DFT results

- bare Ru(0001) versus α-cristobalite SiO2(101) with 4.9 Si-H per nm², initial uptake of tricarbonyl(trimethylenemethane)ruthenium after the inhibitor aniline (100 Pa; a layer with a one-molecule gap in each cell wherever it stays), gas-phase precursor at a pressure of 10 Pa: transition-state theory on optB88-vdW//r2SCAN+rVV10 (no better than guessing on published processes) (remark: r2SCAN+rVV10 missed its lab check on sticking probabilities; first steps on ideal surfaces, not a film's selectivity; this approach missed its lab check on selectivity; uptake on H-terminated cristobalite may be too high; uptake on Ru(0001) may be too high) log10 of the uptake rate on Ru(0001) over that on H-terminated cristobalite (150 °C) 18.9, log10 of the uptake rate on Ru(0001) over that on H-terminated cristobalite (250 °C) 15.9, log10 of the uptake rate on Ru(0001) over that on H-terminated cristobalite (350 °C) 13.8